Q: What does G₀W₀@r²SCAN + r²SCAN+rVV10 relaxation energies give for the point defect Ru_i in 2H-MoS2 (remark: a lower state may be missing; less sure for a partly filled d or f shell; not converged with the cell's size; not checked against measurements)?
A: The (+2/0) thermodynamic transition level above the valence band edge is 0.33 eV and the (0/−1) thermodynamic transition level above the valence band edge is 0.85 eV.

Q: What does DD-RSH-CAM give for the point defect K_Si in sinoite (Si2ON2) (remark: the host's gap may be too wide)?
A: The (+2/+1) thermodynamic transition level above the valence band edge is 2.09 eV, the (+2/+1) thermodynamic transition level below the conduction band edge is 6.02 eV, the (+1/−1) thermodynamic transition level above the valence band edge is 2.57 eV, the (+1/−1) thermodynamic transition level below the conduction band edge is 5.54 eV, the (−1/−2) thermodynamic transition level above the valence band edge is 3.71 eV and the (−1/−2) thermodynamic transition level below the conduction band edge is 4.40 eV.

Task: estimate the DD-RSH-CAM result for the point defect Er_Hf in monoclinic HfO2 (remark: this method missed its lab check; 4f levels left out).
Answer: (+1/−1) thermodynamic transition level above the valence band edge 1.52 eV and (+1/−1) thermodynamic transition level below the conduction band edge 5.26 eV

Task: estimate the r²SCAN result for interstitial Ag in β-Si3N4 (space group P63/m) (net spin 1 μB at charge -2 and 0 μB at charge -3) (remark: one charge is never the lowest (negative U); this method missed its lab check).
Answer: (−2/−3) thermodynamic transition level above the valence band edge 4.62 eV and (−2/−3) thermodynamic transition level below the conduction band edge 0.37 eV

Q: What does rev-vdW-DF2 give for H_i (intralayer) in free-standing monolayer 2H-WS2 (remark: the same atoms are lower as another defect; such values missed their lab check)?
A: The (+1/0) thermodynamic transition level above the valence band edge is 1.25 eV, the (+1/0) thermodynamic transition level below the conduction band edge is 0.61 eV and the position of the +1/0 defect transition level relative to E_vac is -4.68 eV.

Task: estimate the HSE result for interstitial Ta in 4H-SiC (space group P63mc) (net spin 0 μB at charge +3 and 1 μB at charge +2).
Answer: (+3/+2) thermodynamic transition level above the valence band edge 1.11 eV and (+3/+2) thermodynamic transition level below the conduction band edge 2.03 eV

Q: What does rev-vdW-DF2 give for an adatom of Li on free-standing monolayer 2H-MoTe2 (remark: a carrier spreads over the cell; such values missed their lab check)?
A: The (+1/0) thermodynamic transition level above the valence band edge is 0.81 eV, the (+1/0) thermodynamic transition level below the conduction band edge is 0.30 eV, the position of the +1/0 defect transition level relative to E_vac is -4.27 eV, the (0/−1) thermodynamic transition level above the valence band edge is 1.41 eV, the (0/−1) thermodynamic transition level below the conduction band edge is -0.30 eV and the position of the 0/-1 defect transition level relative to E_vac is -3.67 eV.

Q: What does r²SCAN with HSE06 band edges give for the point defect P_S in zinc-blende CdS (remark: may be too deep; a charge may not be stable; this method missed its lab check)?
A: The (+2/+1) thermodynamic transition level above the valence band edge is 0.35 eV and the (+2/+1) thermodynamic transition level below the conduction band edge is 1.76 eV.

Task: estimate the HSE06 + a hydrogenic model with r²SCAN's band mass result for boron at the zinc position in zinc selenide (remark: not converged with the cell's size; the host's gap may be too narrow; this method missed its lab check).
Answer: (+1/0) thermodynamic transition level above the valence band edge 2.40 eV and (+1/0) thermodynamic transition level below the conduction band edge 0.02 eV
Measurements on ZnSe (F-43m) find a defect level below the conduction band of 25.6 meV, or 0.0256 eV (for B, donor).

Task: estimate the HSE result for the point defect Cr_i in anatase TiO2 (remark: a lower state may be missing; less sure for a partly filled d or f shell; a charge may not be stable; an unsure finite-size correction; the host's gap is unsure; this method missed its lab check).
Answer: (+6/+5) thermodynamic transition level above the valence band edge 0.01 eV and (+6/+5) thermodynamic transition level below the conduction band edge 3.67 eV

Q: What does dielectric-dependent range-separated hybrid r²SCAN give for Cl on Se's site in free-standing monolayer 1T-PtSe2 (remark: such values missed their lab check)?
A: The (+1/0) thermodynamic transition level above the valence band edge is 1.19 eV, the (+1/0) thermodynamic transition level below the conduction band edge is 1.29 eV, the position of the +1/0 defect transition level relative to E_vac is -5.25 eV, the (0/−1) thermodynamic transition level above the valence band edge is 2.12 eV, the (0/−1) thermodynamic transition level below the conduction band edge is 0.35 eV and the position of the 0/-1 defect transition level relative to E_vac is -4.32 eV.

Q: What does HSE give for Al on Sc's site in cubic Sc2O3 (space group Ia-3) (in its lowest form at each charge) (remark: not checked against measurements)?
A: The (0/−1) thermodynamic transition level above the valence band edge is 5.59 eV, the shift per unit pressure of the (0/-1) defect level measured from the valence band edge, ET − EV is 18 meV/GPa and the d[EC − ε(0/-1)]/dP is -10 meV/GPa.

Task: estimate the r²SCAN+rVV10 result for a single Li atom adsorbed on a suspended 2H-WSe2 monolayer (remark: depends on the cell's size; a carrier spreads over the cell; the carrier is lower when delocalised; such values missed their lab check).
Answer: (0/−1) thermodynamic transition level above the valence band edge 2.06 eV, (0/−1) thermodynamic transition level below the conduction band edge -0.36 eV and position of the 0/-1 defect transition level relative to E_vac -3.29 eV

Q: What does HISS give for Zn on Ga's site in InGaZnO4 (space group P2/m) (with its cations ordered, net spin 2 μB at charge +1 and 1 μB at charge 0, in a metastable form at charge +1) (remark: this method missed its lab check)?
A: The (+1/0) thermodynamic transition level above the valence band edge is 0.49 eV and the (+1/0) thermodynamic transition level below the conduction band edge is 3.55 eV.

Q: What does r²SCAN+rVV10+SOC give for Se_i (within the layer) in free-standing monolayer MoSSe (Janus 2H) (remark: the same atoms are lower as another defect; such values missed their lab check)?
A: The (+2/+1) thermodynamic transition level above the valence band edge is -0.31 eV, the (+2/+1) thermodynamic transition level below the conduction band edge is 1.91 eV, the position of the +2/+1 defect transition level relative to E_vac is -6.12 eV, the (+1/0) thermodynamic transition level above the valence band edge is 0.35 eV, the (+1/0) thermodynamic transition level below the conduction band edge is 1.25 eV and the position of the +1/0 defect transition level relative to E_vac is -5.47 eV.

Q: What does r²SCAN give for As on O's site in beta-Ga2O3 (space group C2/m) (on the O site with 3 Ga neighbours at a mean 1.87 Å, net spin 1 μB at charge +2 and 0 μB at charge +1, in a metastable form at charge +2) (remark: one charge is never the lowest (negative U); this method missed its lab check)?
A: The (+2/+1) thermodynamic transition level above the valence band edge is 0.49 eV and the (+2/+1) thermodynamic transition level below the conduction band edge is 2.53 eV.

Task: estimate the r²SCAN with HSE06 band edges result for Ti on Al's site in GaAl7N8 (space group Cm) (an ordered alloy, on the 4b site with 4 N neighbours at a mean 1.89 Å) (remark: less sure for a partly filled d or f shell; the host's gap may be too narrow; this method missed its lab check).
Answer: (+1/0) thermodynamic transition level above the valence band edge 3.83 eV, (+1/0) thermodynamic transition level below the conduction band edge 1.39 eV, (0/−1) thermodynamic transition level above the valence band edge 4.96 eV and (0/−1) thermodynamic transition level below the conduction band edge 0.27 eV

Task: estimate the HSE result for W on Zn's site in ZnTe (space group F-43m) (remark: spin-orbit coupling matters here, and is left out; less sure for a partly filled d or f shell).
Answer: (+2/+1) thermodynamic transition level above the valence band edge 0.49 eV, (+2/+1) thermodynamic transition level below the conduction band edge 1.84 eV, (+1/0) thermodynamic transition level above the valence band edge 1.10 eV, (+1/0) thermodynamic transition level below the conduction band edge 1.22 eV, (0/−1) thermodynamic transition level above the valence band edge 1.89 eV and (0/−1) thermodynamic transition level below the conduction band edge 0.43 eV

Task: estimate the r²SCAN+rVV10+SOC result for Ta_Zr in free-standing monolayer 1T-ZrS2 (remark: such values missed their lab check).
Answer: (+1/0) thermodynamic transition level above the valence band edge 1.16 eV, (+1/0) thermodynamic transition level below the conduction band edge 0.33 eV, position of the +1/0 defect transition level relative to E_vac -5.60 eV, (0/−1) thermodynamic transition level above the valence band edge 1.59 eV, (0/−1) thermodynamic transition level below the conduction band edge -0.10 eV and position of the 0/-1 defect transition level relative to E_vac -5.16 eV

Task: estimate the dielectric-dependent range-separated hybrid r²SCAN result for P_Sn in free-standing monolayer 1T-SnS2 (remark: such values missed their lab check).
Answer: (+1/0) thermodynamic transition level above the valence band edge 1.94 eV, (+1/0) thermodynamic transition level below the conduction band edge 1.64 eV, position of the +1/0 defect transition level relative to E_vac -6.08 eV, (0/−1) thermodynamic transition level above the valence band edge 2.41 eV, (0/−1) thermodynamic transition level below the conduction band edge 1.17 eV and position of the 0/-1 defect transition level relative to E_vac -5.62 eV

Task: estimate the HSE result for Ta_Zr in free-standing monolayer 1T-ZrSe2 (remark: such values missed their lab check).
Answer: (+1/0) thermodynamic transition level above the valence band edge 0.83 eV, (+1/0) thermodynamic transition level below the conduction band edge 0.38 eV and position of the +1/0 defect transition level relative to E_vac -5.35 eV

Task: estimate the r²SCAN result for the Bi_Si–V_Si pair in diamond cubic Si (net spin moment: 1 μB for charge 0, 2 μB for charge -1) (remark: the spin is unsure; may be a broken-symmetry spin state; this method missed its lab check).
Answer: (0/−1) thermodynamic transition level above the valence band edge 0.56 eV and (0/−1) thermodynamic transition level below the conduction band edge 0.21 eV

Task: estimate the G₀W₀@r²SCAN + r²SCAN relaxation energies result for the point defect P_i in wurtzite GaN (space group P6_3mc) (remark: a lower state may be missing; the host's gap may be too narrow; not converged with the cell's size; not checked against measurements).
Answer: (0/−1) thermodynamic transition level above the valence band edge 3.02 eV

Q: What does DD-r²SCAN give for F on O's site next to F on O's site in HfZrO4 (space group Pc) (an ordered alloy, in its lowest form at each charge) (remark: the pair may not be bound; its two charges lie on unlike sites or axes; not checked against measurements)?
A: The (+2/−2) thermodynamic transition level above the valence band edge is 5.50 eV, the shift per unit pressure of the (+2/-2) defect level measured from the valence band edge, ET − EV is 7 meV/GPa and the d[EC − ε(+2/-2)]/dP is 7 meV/GPa.